Calculated properties

When an O atom (bonded to 1 In and 2 Ga at 1.81 to 2.19 Å) in amorphous 2:3:1 indium-gallium-zinc oxide (melt-quench model no. 1, without defects) is calculated with r²SCAN with semicore states (remark: such values missed their lab check; a learned potential made the glass), the quadrupole coupling C_Q of ¹⁷O is 5.63 MHz.
When randomly placed Al vacancies in Ru2Al3 (space group I4/mmm) (Al-site fraction 20%, overall site fraction 12.0/100) is calculated with DFT (PBEsol) (remark: the lattice partly rebuilt itself on relaxing; a cell changed shape, which a film might not allow; not fully relaxed), the typical distance from Ru to the nearest Ru is 2.77 Å, the typical distance from Ru to the nearest Al is 2.48 Å and the typical distance from Al to the nearest Al is 2.64 Å.
When a Ga atom (bonded to 5 O; to 6 O without the defect; 2.93 Å from the defect) at interstitial H (charge +1; as a hydroxyl; nearest metals In at 2.4 Å, In at 2.6 Å, Ga at 2.9 Å, In at 3.0 Å and Ga at 3.1 Å) in amorphous InGaZnO4 is calculated with r2SCAN meta-GGA (remark: not checked against measurements; a learned potential made the glass; without the cell's charged background, about 0.2 eV higher per unit of positive charge; with the core hole its sign may differ), the initial-state Ga 1s binding-energy shift (relative to its element's mean in the defect-free film) is 0.10 eV and the initial-state Ga 1s binding-energy shift (relative to the same atom without the defect) is 0.36 eV.
When SiH2 on clean Ge(100)-p(2×2) with buckled dimers (molecular adsorbate, areal density 0.78 nm⁻²) is calculated with HSE06-D3//r²SCAN+rVV10 (remark: the same calculation in r2SCAN+rVV10 missed its lab check), the adsorption energy (negative if bound) is -3.12 eV.
When free-standing monolayer GaS is calculated with rev-vdW-DF2 (remark: such values missed their lab check), the valence band maximum relative to the vacuum level is -6.45 eV.
When the reaction Ga* + 3 F* + H(Me2amd)(g) → Ga vacancy + GaF2(Me2amd)(g) + HF(g) (Me2amd = N,N'-dimethylacetamidinate) at a top Ga atom (originally bonded to 3 F and 2 O) on fluorinated (010)-oriented beta-phase Ga2O3, fluorine areal density 11.6×10¹⁴ cm⁻² (A = 1.37 nm² per surface cell) is calculated with RPBE//r²SCAN+rVV10 (remark: r2SCAN+rVV10 missed its lab check on which materials etch; the surface is metastable, as it has a lower form), the overall reaction energy per atom removed is 1.70 eV.
We ran r²SCAN+rVV10 on the reaction [C2H5O]* + MoO2Cl2 → Cl* + [C2H5O]MoO2Cl at a full inhibitor layer of ethanol (bound by EtOH + OH* → C2H5O* + H2O; 4.1 per nm²), less one molecule per cell, on amorphous TiO2 with 4.1 OH per nm² (1.46 nm² cell) (remark: not checked against measurements; in the adsorbed product the ligand only bridges to the surface; one patch of a glass that a learned potential made) and found that its reaction energy (from the separated reactants to the adsorbed products) is -1.47 eV.
When the reaction Sc(cyclo[C(CH2)CHCHCHCH])(MeCp)2* → Sc(MeCp)2* + cyclo[C(CH2)CHCHCHCH]* on Al/Sc-terminated Al3Sc(111) is calculated with harmonic transition-state theory on rev-vdW-DF2 (remark: this method missed its lab check on barriers; the path may rise further; the path may not begin at the reactant's pose; only an estimate, as no saddle converged), the log10 of the backward rate constant in s⁻¹ (300 °C, per site at unit coverages) is 5.4.
When gaseous ZrS2 (name: zirconium disulfide) is calculated with B2GP-PLYP-D3(BJ)//ωB97X-D3(BJ) (remark: not checked against measurements; spin-contaminated), the vertical ionization energy is 8.45 eV.
We ran r2SCAN meta-GGA on a C–Ge defect pair (C_O–Ge_Al) in sapphire (aluminum oxide) (charge -1, atom: Al with 1 C at 1.86 Å and 5 O at 1.88 to 2.06 Å, 1.9 Å from the defect) and found that its Bader charge of Al (ground state) is 2.47 e and its change in the Bader charge of Al (from the perfect crystal) is -0.05 e.
When an isolated pair of neutral Be and C atoms (lowest electronic state found, relative to the separate atoms) is calculated with scalar-relativistic LDA (remark: not checked against measurements), the interaction energy (0.05 Å apart) is 5144.5 eV, the interaction energy (0.07 Å apart) is 3316.9 eV, the interaction energy (0.1 Å apart) is 2021.4 eV, the interaction energy (0.125 Å apart) is 1452.3 eV, the interaction energy (0.15 Å apart) is 1089.3 eV and the interaction energy (0.2 Å apart) is 659.0 eV.
When Si(SiCl3)Cl⁺ → SiCl3⁺ + SiCl (gas phase) is calculated with ωB97M-V//ωB97X-D3(BJ) (remark: not checked against measurements), the dissociation energy at 0 K is 1.88 eV.
We ran r²SCAN with a full core hole on the O atom (of those within 4 Å) whose 1s level changes most at an O vacancy (charge 0) in amorphous 4:1:1 indium-gallium-zinc oxide (remark: such values missed their lab check; a learned potential made the glass; some sites may ionize in a larger cell; some sites aren't minima in HSE06; some sites include a lasting rearrangement of the glass) and found that its centroid of the O K-edge absorption (over 528 to 548 eV, with 1 eV broadening, calibrated to ZnO's measured peak, highest of 12 sites) is 538.81 eV, its scatter (1σ) of the centroid of the O K-edge absorption (over 12 sites) is 0.22 eV, its shift of the onset of the O K-edge absorption (relative to the same atom without the defect, mean over 12 sites) is -0.24 eV, its shift of the onset of the O K-edge absorption (relative to the same atom without the defect, lowest of 12 sites) is -0.73 eV, its shift of the onset of the O K-edge absorption (relative to the same atom without the defect, highest of 12 sites) is 0.18 eV and its scatter (1σ) of the shift of the onset of the O K-edge absorption (over 12 sites) is 0.25 eV.
When non-resonant production of the Pb⁺/S⁻ ion pair by electron impact on gaseous PbS is calculated with B2GP-PLYP-D3(BJ)//ωB97X-D3(BJ) (remark: not checked against measurements), the thermochemical threshold energy at 0 K is 8.82 eV.
When the reaction N2H4* → 2 NH2* on Ru(0001) precovered with 0.6 cymene per nm² (1.59 nm² cell, cymene: p-cymene) is calculated with RPBE//rev-vdW-DF2 (remark: not checked against measurements), the reaction energy (each species adsorbed separately) is -1.73 eV.
When surface-bound MoOBr3 on silicon-terminated Mo3Si(110) is calculated with detailed balance with unit sticking on r²SCAN+rVV10//rev-vdW-DF2 (remark: the same calculation in rev-vdW-DF2 missed its lab check on binding energies; some starts fell apart, so it may be short-lived), the log10 of the desorption rate constant in s⁻¹ (200 °C) is -18.2, the log10 of the desorption rate constant in s⁻¹ (300 °C) is -11.7 and the log10 of the desorption rate constant in s⁻¹ (400 °C) is -7.1.
We ran optB88-vdW//rev-vdW-DF2 on the CH4 adsorbate on Mo(111) (remark: the same calculation in rev-vdW-DF2 missed its lab check on binding energies) and found that its harmonic free energy of adsorption at 10 Pa (200 °C) is 0.64 eV, its harmonic free energy of adsorption at 10 Pa (300 °C) is 0.80 eV and its harmonic free energy of adsorption at 10 Pa (400 °C) is 0.96 eV.
When Sc3MgRu2 (space group P4/mmm) is calculated with DFT (PBEsol) (remark: not checked against measurements), the squared Drude plasma energy (along a) is 20.4 eV² and the squared Drude plasma energy (along c) is 24.9 eV².
When the band of the antisymmetric Si-O stretch of O bonded to two Si (one mode per cell) at the reacting site after the step O-H* + Si(nPr)Cl3 → O-Si(nPr)Cl2* + HCl on hydroxylated α-cristobalite SiO2(101) (single silanols, 4.9 OH/nm²) (A_cell = 1.6 nm²) is calculated with rev-vdW-DF2 (remark: such values missed their lab check in r2SCAN+rVV10; the product may have lower forms), the harmonic wavenumber is 1064 cm-1.
We ran LAK on r²SCAN geometries on an In atom (bonded to 6 O at 2.06 to 2.51 Å) in amorphous 3:1:1 indium-gallium-zinc oxide (melt-quench model no. 2, without defects) (remark: such values missed their lab check, which had only other elements; a learned potential made the glass) and found that its quadrupole coupling C_Q of ¹¹⁵In is -287 MHz.
When the reaction SiH4(g) → SiH3* + H* (dissociative adsorption; SiH3 goes to the Ge atom and H to the Si atom) at the two atoms of one dimer (bare Si and bare Ge) on bare Si(001)-2×1 surface (lateral cell area of 2.36 nm²) is calculated with r²SCAN+rVV10 (remark: this method missed its lab check on barriers), the activation barrier (from the adsorbed state) is 0.38 eV, the transition-state energy (relative to the separated reactants) is -0.11 eV, the reverse barrier is 1.86 eV and the overall barrier (largest rise from any state to a later one) is 0.38 eV.
When an O vacancy (charge +1; the missing O was bonded to 3 In; nearest metals In at 2.0 Å, In at 2.0 Å, In at 2.3 Å, Zn at 3.4 Å and Zn at 3.5 Å) in amorphous indium-zinc oxide (5:1 In:Zn) is calculated with r2SCAN meta-GGA (remark: not checked against measurements; a learned potential made the glass; it may ionize in a larger cell; this form is never the stable one in HSE06), the standard deviation of the whole ESR pattern from In, Ga and H hyperfine splittings is 285.0 mT, the standard deviation of the whole ESR pattern from In, Ga and H hyperfine splittings (without the nucleus that adds most) is 58.3 mT and the participation ratio of the spin (as a share of a cell of about 170 atoms) is 0.075.
When the gas-phase ion-pair formation e⁻ + Fe(CO)3(OH2) → Fe(CO)2(OH2)⁻ (as loosely held pieces) + CO⁺ + e⁻ is calculated with B2GP-PLYP-D3(BJ)//ωB97X-D3(BJ) (remark: not checked against measurements; spin-contaminated; a ground state's spin is unsure), the thermochemical threshold energy at 0 K is 15.13 eV.
When antisite Si on the Hf sublattice in hafnium silicate (space group I4_1/amd) (charge +2, spin 1, about C1 symmetry, nucleus: O with 1 Si at 1.64 Å and 2 Hf at 2.15 to 2.23 Å, 4.46 Å from the atom with the most spin) is calculated with HSE06 hybrid DFT (remark: a lower, rearranged state exists), the isotropic ¹⁷O hyperfine coupling a is -8.94 MHz, the axial ¹⁷O hyperfine coupling b (A∥ = a + 2b) is -9.09 MHz, the net spin on the atom (in its Voronoi cell) is 0.103 electrons, the net s spin on the atom (in its PAW sphere) is 0.003 electrons and the net p spin on the atom (in its PAW sphere) is 0.092 electrons.